Simulation summary

[LC-ωPBE-D3(BJ)/SMD//B3LYP-D4] F⁻-induced Ge–H bond scission in the SiGe model cluster GeH(SiH3)F–H in water, 3 additional explicit H₂O, etchant at 1 mol L⁻¹, associative reaction path (remark: this method missed its lab check; the change with temperature is unreliable; ωB97M-V's barriers for Ge and SiGe are far above those from measured etch rates): log10 of the Eyring rate constant per bond (s⁻¹) at 80 °C and 1 M etchant = -10.5
[ωB97M-V//ωB97X-D3(BJ)] gas-phase ion-pair formation e⁻ + AlMe2(tBu) → AlMe2⁻ + tBu⁺ + e⁻ (remark: not checked against measurements): reaction threshold energy from thermochemistry at 0 K = 8.73 eV
[harmonic transition-state theory on r²SCAN+rVV10//rev-vdW-DF2] the reaction Al(EtCp)Cl2* → AlCl2* + (EtCp)* on Al/Ni-terminated NiAl(110) (remark: the same calculation in rev-vdW-DF2 missed its lab check on barriers; the saddle has no imaginary mode on a rigid slab): lg(k_fwd/s⁻¹) at 200 °C = 10.7, lg(k_fwd/s⁻¹) at 300 °C = 11.0, lg(k_fwd/s⁻¹) at 400 °C = 11.2, lg(k_rev/s⁻¹) at 300 °C, site-normalised, unit coverages = 9.1, log10 of the reactive sticking coefficient at 300 °C = 0.0
[rev-vdW-DF2 with HSE06 band edges] tetragonal O2Zr, P-for-Zr substitution, chemical potentials referenced to the elemental phases (remark: not checked against measurements): formation energy for E_F in the middle of the band gap = 4.87 eV, lowest-formation-energy charge state at midgap = 1 e
[DFT (r2SCAN)] the bcc Mo(001) / Ni-terminated CsCl-type NiAl(001) junction, listed from the bottom up, matched at 4:5 surface cells, strained by up to 0.8%, each crystal's close-packed rows turned from the last one's by 27° (remark: this method missed its lab check; an idealized interface; it has moments that may be an artifact): work of adhesion between lower Mo and upper NiAl = 4.08 J m-2
[r²SCAN+rVV10//rev-vdW-DF2] reaction Ru(C6H6)(chd)* → Ru(C6H6)* + chd* on Ru(0001) precovered with 5.0 O per nm², 1.59 nm² cell, chd: 1,3-cyclohexadiene (remark: the same calculation in rev-vdW-DF2 missed its lab check on clean surfaces' barriers; the path may rise further; only an estimate, as no saddle converged): activation barrier relative to the adsorbed reactant = 1.23 eV
[HSE06//r²SCAN+rVV10] MgO(111) pre-hydroxylated to 13.1 bridging OH/nm², with 6.6 OH/nm² subsequently displaced by Cl, reaction OH(surface) + HCl(g) → Cl(surface) + H2O(g), surface unit cell of 0.92 nm² (remark: not checked against measurements): mean ΔE_rxn from zero up to this coverage = 0.17 eV, mean ΔE_rxn from 3.3 nm⁻² up to this coverage = 0.56 eV
[DFT (PBEsol)] Cu3 cluster adsorbed on clean RuO2(110), most stable cluster geometry obtained, surface reaction not included (remark: the same calculation in r2SCAN+rVV10 missed its lab check; the slab's magnetism may be an artefact): cluster binding energy per atom vs. separated adatoms on the surface (positive = bound) = 0.70 eV, energy cost of splitting off one atom as an isolated adatom = 0.62 eV, E/atom above the bulk metal = 0.91 eV, per-atom atomization energy of the supported cluster, to free atoms and the bare surface = 3.16 eV
[DFT (r2SCAN)] amorphous Ga-Zn oxide (Ga:Zn = 2:1), Zn atom (bonded to 4 O; 3.64 Å from the defect) at an O vacancy (charge +2; the missing O was bonded to 3 Ga; nearest metals Ga at 2.4 Å, Ga at 2.5 Å, Ga at 2.6 Å, Ga at 2.8 Å and Zn at 3.0 Å) (remark: such values missed their lab check; a learned potential made the glass; includes a lasting rearrangement of the glass): C_Q (e²qQ/h) of ⁶⁷Zn = 27.9 MHz, η (EFG) = 0.46
[ωB97M-V//ωB97X-D3(BJ)] gaseous Ge(vinyl)2, name: divinylgermanium: multiplicity of the most stable spin state = 1
[r²SCAN-D4//ωB97X-D3(BJ)] gas-phase dissociative ionization e⁻ + GaH2Et → GaH2 + C2H5⁺ + 2 e⁻ (remark: not checked against measurements): reaction threshold energy from thermochemistry at 0 K = 11.03 eV
[G0W0 from r²SCAN + r²SCAN relaxation energies] ordered In0.125Al0.875N (space group Cm), P-for-N substitution, atomically ordered alloy, substitution at the 2a Wyckoff site, 4 neighbouring Al atoms, average site–Al distance 1.94 Å (remark: a charge may not be stable; the host's gap may be too narrow; not converged with the cell's size; not checked against measurements): trap level E_t − E_v (+2/+1) = 0.62 eV
[ωB97M-V//PBE0-D3(BJ)] gas-phase reaction Ba(NMe2)2 → BaH(NMe2) + MeN=CH2 (remark: not checked against measurements; the saddle lies below the separated products): one-step enthalpy of the transition state relative to the reactants at 298 K = 100.6 kJ/mol, Gibbs free energy of activation at 298 K and 1 bar (one step) = 99 kJ/mol, Gibbs free energy of activation at 500 K and 1 bar (one step) = 97 kJ/mol, Gibbs free energy of activation at 700 K and 1 bar (one step) = 94 kJ/mol
[DFT (LDA)] polar orthorhombic (Pca21) HfO2 with Ba on 3.12% of the cation sites and compensating vacancies on 1.56% of the O sites, clamped to the polar phase's (111) plane at +3% biaxial strain, in its own lowest orientation, one quasi-random Hf31BaO63 cell (remark: not checked against measurements): calculated E_g (counting any defect levels) = 3.97 eV
[ωB97M-V/SMD//B3LYP-D4] TS2 of the aqueous Si(OSiH3)2(OCH3)-OSiH3 + H2O reaction (Si–O cleavage, cluster model of SiO2), 3 further explicit waters, in pure water, associative path; at this point: H transfer: Wiberg index of the scissile Si–O bond to the leaving group = 0.56, partial charge on the central Si from IAO population analysis = 1.86 e, IAO-derived partial atomic charge on the O being displaced = -1.03 e
[transition-state theory on r²SCAN+rVV10] single Co adatom on the Cu(111) surface whose outermost layer is one-quarter Al (remark: not checked against measurements; the added element's arrangement is assumed): per-path rate constant for hopping in the lowest-barrier direction at 25 °C = 6.2e+07 s⁻¹, per-path rate constant for hopping in the lowest-barrier direction at 100 °C = 5.2e+08 s⁻¹, per-path rate constant for hopping in the lowest-barrier direction at 250 °C = 5.9e+09 s⁻¹, per-path rate constant for hopping in the lowest-barrier direction at 400 °C = 2.2e+10 s⁻¹
[PW6B95-D3(BJ)//ωB97X-D3(BJ)] gas-phase ligand exchange Cu(iPr-amd) + SiH2Cl2 → CuCl + SiH2ClN(C(CH3)(NCH(CH3)2))(CH(CH3)2), iPr-amd: N,N'-diisopropylacetamidinate (remark: not checked against measurements): heat of reaction ΔH at 298 K = -51.9 kJ/mol
[DFT (r2SCAN)] single H trapped at an O vacancy in amorphous In–Ga–O with an In:Ga cation ratio of 1:2, defect charge +1, Ga–H bond of 1.56 Å, H to nearest O 2.69 Å (remark: a learned potential made the glass; this method's wavenumbers just missed their lab check): top harmonic frequency among the H vibrations = 1883 cm⁻¹, Bader charge of H = -0.39 e
[DFT (r2SCAN)] a-InGaZnO4 (cooling rate 3 K/ps), O atom (bonded to 1 In, 1 Ga and 1 Zn; 2.79 Å from the defect) at an O vacancy holding one H (charge +1; as H on metal; the missing O was bonded to 1 In, 1 Ga and 2 Zn; nearest metals Ga at 1.9 Å, Zn at 2.1 Å, Zn at 2.5 Å, In at 2.6 Å and Ga at 3.5 Å) (remark: such values missed their lab check; a learned potential made the glass): nuclear quadrupole coupling constant C_Q of ¹⁷O = 5.28 MHz, η (EFG) = 0.86
[r²SCAN+SOC + Boltzmann transport with a constant mean free path] AuHf (space group P4/nmm), r2SCAN-optimized geometry (remark: the same calculation in r2SCAN missed its lab check; a component's sign depends on the scattering that is assumed): 295 K ordinary Hall coeff. (low field, B along a, − for electrons, + for holes) = 0.945 ×10⁻¹⁰ m³/C, ordinary Hall resistivity per unit field ρ_H/B at 295 K for weak B along c (negative for electron-like conduction) = 1.22 ×10⁻¹⁰ m³/C, orientationally averaged weak-field ordinary Hall coefficient at 295 K = 1.04 ×10⁻¹⁰ m³/C
[ωB97M-V//ωB97X-D3(BJ)] gas-phase dissociative electron attachment e⁻ + TiCp2Me → TiCpMe + Cp⁻ (remark: not checked against measurements): reaction threshold energy from thermochemistry at 0 K = 2.12 eV
[harmonic transition-state theory on r²SCAN+rVV10//rev-vdW-DF2] dissociation of cyclo[CH2CH2CH2CHCHCH]* into chd* and H* on the Mo(110) surface, chd: 1,3-cyclohexadiene (remark: the same calculation in rev-vdW-DF2 missed its lab check on barriers): lg(k_fwd/s⁻¹) at 200 °C = 10.6, lg(k_fwd/s⁻¹) at 300 °C = 11.0, lg(k_fwd/s⁻¹) at 400 °C = 11.4, lg(k_rev/s⁻¹) at 300 °C, site-normalised, unit coverages = 4.9
[rev-vdW-DF2 with HSE06 band edges] beta-Ga2O3 (space group C2/m), Sr-for-Ga substitution, 4i Wyckoff site, 6 O neighbours, mean distance 2.00 Å, chemical potentials set to the elemental phases (remark: not converged with the cell's size; not checked against measurements): formation energy for E_F in the middle of the band gap = 0.99 eV, lowest-formation-energy charge state at midgap = -1 e
[ωB97M-V//r²SCAN+rVV10] amorphous SiO2 with 4.1×10¹⁴ OH/cm², reaction O-H* + PH3 → O-PH2* + H2, 1.45 nm² surface unit cell (remark: not checked against measurements; one patch of a glass that a learned potential made; the slab has a lower form): reaction energy with the products still adsorbed, referenced to the separated reactants = 0.05 eV, reaction energy from the separated reactants to the separated products = 0.13 eV, ΔE_des (gaseous product) = 0.08 eV
[DD-RSH-CAM] ordered InAs0.25P0.75 (space group P-43m), Ta in an interstitial position, ordered alloy (remark: a lower state may be missing; spin-orbit coupling matters here, and is left out; less sure for a partly filled d or f shell; this method missed its lab check): trap level E_t − E_v (+3/+2) = 0.67 eV, trap depth E_c − E_t (+3/+2) = 0.51 eV, trap level E_t − E_v (+2/+1) = 1.05 eV, trap depth E_c − E_t (+2/+1) = 0.12 eV
[ωB97M-V/SMD//B3LYP-D4 with 12 explicit outer waters] the aqueous equilibrium [W(OH)2(H2O)4]²⁺ ⇌ [W(OH)3(H2O)3]⁺ + H⁺ (remark: this method missed its lab check; the method's mean absolute error on like measurements is 1.6 log units): negative base-10 logarithm of the acid dissociation constant at 25 °C = 3.3, standard Gibbs energy of reaction (Δ_rG°) at 25 °C = 18.8 kJ/mol
[r²SCAN+rVV10] pristine C54 TiSi2(001), Cl atom (bonded to Hf) of intact adsorbed HfCl4, 0.64 nm⁻² coverage (remark: the thin slab distorts; the surface is metastable, as it has a lower form; partly dissociated, with a bond stretched by over 18%): Cl–Hf bond length = 2.38 Å, height z (z = 0 at the top heavy atom of the adsorbate-free surface) = 3.5 Å
[DFT (r2SCAN)] non-crystalline Ga-Zn oxide of metal composition Ga:Zn = 1:2, Zn atom (bonded to 5 O at 1.97 to 2.45 Å), sample 2, generated by quenching, no defect introduced (remark: such values missed their lab check; a learned potential made the glass): C_Q (e²qQ/h) of ⁶⁷Zn = 27.9 MHz, η (EFG) = 0.52
[scalar-relativistic PBE0] an isolated pair of neutral Na and Rh atoms, lowest electronic state found, head-on collision, by centre-of-mass energy (remark: not checked against measurements): distance of closest approach r_0 at E = 1 eV = 1.923 Å, distance of closest approach r_0 at E = 3 eV = 1.732 Å, distance of closest approach r_0 at E = 10 eV = 1.459 Å, distance of closest approach r_0 at E = 30 eV = 1.215 Å, distance of closest approach r_0 at E = 100 eV = 0.953 Å, distance of closest approach r_0 at E = 300 eV = 0.713 Å
[RPBE//r²SCAN+rVV10] initially clean TiN(100) after adsorption of 1.4 Cl atoms per nm², surface unit cell of 0.71 nm²: E_vac − E_F = 4.06 eV, Δφ vs. the unmodified surface = 1.43 eV
[DFT (r2SCAN)] B-Ta2O5 (space group C2/c), Ir on Ta's site: nearest-neighbor Ir-O distance (charge state 0) = 1.83 Å, distance of the Ir atom from the lattice site, charge 0 = 0.14 Å, nearest-neighbor Ir-O distance (charge state -1) = 1.93 Å, distance of the Ir atom from the lattice site, charge -1 = 0.18 Å, nearest-neighbor Ir-O distance (charge state -2) = 1.97 Å, distance of the Ir atom from the lattice site, charge -2 = 0.20 Å
[HSE06 ΔSCF on r²SCAN geometries] non-crystalline In-Ga oxide of metal composition In:Ga = 3:1, In atom (with a share of the trapped electrons; neighbours O at 2.10, 2.14, 2.19, 2.21 and 2.32 Å; nearest metal In at 3.00 Å; 2.23 Å from the defect) at an O vacancy (charge 0; the missing O was bonded to 3 In; nearest metals In at 1.8 Å, In at 2.2 Å, In at 2.3 Å, In at 2.8 Å and Ga at 3.8 Å) (remark: not checked against measurements; a learned potential made the glass): core-electron binding energy shift ΔCEBE of In 3d from the In mean in the defect-free film = -0.33 eV